According to HSE06 hybrid DFT, Ga3AlP2Sb2 [Cmm2, No. 35] (remark: without LO-TO splitting) has a highest Γ-point phonon frequency of 392 cm-1.